First-principles data

When O on Pt(111) under +1.5% strain is calculated with PET-MAD (a learned potential), the O adsorption energy at 1/4 ML coverage is -2.22 eV, the differential O adsorption energy from 1/4 to 1/2 ML is -1.60 eV, the incremental adsorption energy of O from 1/2 to 1 ML coverage is -0.549 eV and the ν(O–surface) at 1/4 ML coverage is 439 cm^-1.

We ran RPA (GPAW) on chemisorbed oxygen on Re(0001) and found that its O adsorption energy at 1/4 ML coverage is -3.80 eV and its differential O adsorption energy from 1/4 to 1/2 ML is -3.77 eV.

We ran PET-MAD (a learned potential) on oxygen on a monolayer of Ir on Cu(111) at +4.2% strain and found that its O adsorption energy at 1/4 ML coverage is -3.26 eV, its differential O adsorption energy from 1/4 to 1/2 ML is -2.47 eV, its incremental adsorption energy of O from 1/2 to 1 ML coverage is -0.576 eV and its ν(O–surface) at 1/4 ML coverage is 579 cm^-1.

When O/Ti(1 ML)/Os/Pd(111) (ε = +4%) is calculated with PET-MAD (a learned potential), the O adsorption energy at 1/4 ML coverage is -7.01 eV, the differential O adsorption energy from 1/4 to 1/2 ML is -6.65 eV, the incremental adsorption energy of O from 1/2 to 1 ML coverage is -6.10 eV and the ν(O–surface) at 1/4 ML coverage is 509 cm^-1.

When oxygen on a monolayer of Pt on Ir on Pt(111) is calculated with r2SCAN (our DFT code, four layers), the O adsorption energy at 1/4 ML coverage is -1.08 eV, the differential O adsorption energy from 1/4 to 1/2 ML is -0.67 eV, the incremental adsorption energy of O from 1/2 to 1 ML coverage is 0.27 eV, the ΔΦ at 1/4 ML is 0.32 eV and the ν(O–surface) at 1/4 ML coverage is 442 cm^-1.

When O on Ta(110) under +2% strain is calculated with PET-MAD (a learned potential), the O adsorption energy at 1/4 ML coverage is -6.49 eV, the differential O adsorption energy from 1/4 to 1/2 ML is -6.00 eV, the incremental adsorption energy of O from 1/2 to 1 ML coverage is -5.08 eV and the ν(O–surface) at 1/4 ML coverage is 504 cm^-1.

When oxygen on Mo_ML/Ti(0001) is calculated with PET-MAD (a learned potential), the O adsorption energy at 1/4 ML coverage is -5.59 eV, the differential O adsorption energy from 1/4 to 1/2 ML is -4.96 eV, the incremental adsorption energy of O from 1/2 to 1 ML coverage is -4.74 eV and the ν(O–surface) at 1/4 ML coverage is 500 cm^-1.

We ran the mean of r2SCAN and BEEF-vdW on oxygen on a +6% strained rhenium (0001) surface with a layer of iridium just beneath the top atomic layer and found that its O adsorption energy at 1/4 ML coverage is -3.88 eV, its differential O adsorption energy from 1/4 to 1/2 ML is -3.63 eV, its incremental adsorption energy of O from 1/2 to 1 ML coverage is -3.31 eV, its ΔΦ at 1/4 ML is 0.017 eV, its ν(O–surface) at 1/4 ML coverage is 470 cm^-1 and its energy to exchange the top two layers with adsorbed oxygen is 0.42 eV per atom.

We ran PET-MAD (a learned potential) on adsorbed oxygen on a single-layer Ru skin on Cu(111) (slab strained by +1.5%) and found that its O adsorption energy at 1/4 ML coverage is -3.50 eV, its differential O adsorption energy from 1/4 to 1/2 ML is -3.45 eV, its incremental adsorption energy of O from 1/2 to 1 ML coverage is -2.31 eV and its ν(O–surface) at 1/4 ML coverage is 570 cm^-1.

We ran the mean of r2SCAN and BEEF-vdW on chemisorbed oxygen on Os(0001) and found that its O adsorption energy at 1/4 ML coverage is -2.55 eV, its differential O adsorption energy from 1/4 to 1/2 ML is -2.06 eV, its incremental adsorption energy of O from 1/2 to 1 ML coverage is -1.43 eV, its ΔΦ at 1/4 ML is 0.01 eV, its ν(O–surface) at 1/4 ML coverage is 507 cm^-1 and its energy to exchange the top two layers with adsorbed oxygen is 0.00 eV per atom.

We ran PET-MAD (a learned potential) on O/Pt(1 ML)/Ag/Ta(110) (ε = +3.4%) and found that its O adsorption energy at 1/4 ML coverage is -3.12 eV, its differential O adsorption energy from 1/4 to 1/2 ML is -2.23 eV, its incremental adsorption energy of O from 1/2 to 1 ML coverage is -0.621 eV and its ν(O–surface) at 1/4 ML coverage is 287 cm^-1.

When oxygen on a monolayer of Mo on Pt(111) is calculated with PET-MAD (a learned potential), the O adsorption energy at 1/4 ML coverage is -5.23 eV, the differential O adsorption energy from 1/4 to 1/2 ML is -5.38 eV, the incremental adsorption energy of O from 1/2 to 1 ML coverage is -4.72 eV and the ν(O–surface) at 1/4 ML coverage is 491 cm^-1.

When oxygen on a monolayer of Mo on Rh on Os(0001) is calculated with r2SCAN (our DFT code), the O adsorption energy at 1/4 ML coverage is -4.40 eV, the differential O adsorption energy from 1/4 to 1/2 ML is -4.41 eV, the incremental adsorption energy of O from 1/2 to 1 ML coverage is -3.82 eV and the ΔΦ at 1/4 ML is -0.36 eV.

When O on Rh(111) under +0.7% strain is calculated with PET-MAD (a learned potential), the O adsorption energy at 1/4 ML coverage is -3.00 eV, the differential O adsorption energy from 1/4 to 1/2 ML is -2.46 eV, the incremental adsorption energy of O from 1/2 to 1 ML coverage is -1.42 eV and the ν(O–surface) at 1/4 ML coverage is 507 cm^-1.

When oxygen on Hf(0001) is calculated with r2SCAN (our DFT code, free layers: 2, layers: 6, spin orbit: False, vacuum ang: 18), the O adsorption energy at 1/4 ML coverage is -6.47 eV, the differential O adsorption energy from 1/4 to 1/2 ML is -6.25 eV, the incremental adsorption energy of O from 1/2 to 1 ML coverage is -5.53 eV and the ν(O–surface) at 1/4 ML coverage is 450 cm^-1.

When oxygen on a monolayer of Ir on V on Pd(111) is calculated with PET-MAD (a learned potential), the O adsorption energy at 1/4 ML coverage is -2.19 eV, the differential O adsorption energy from 1/4 to 1/2 ML is -1.88 eV, the incremental adsorption energy of O from 1/2 to 1 ML coverage is -0.738 eV and the ν(O–surface) at 1/4 ML coverage is 481 cm^-1.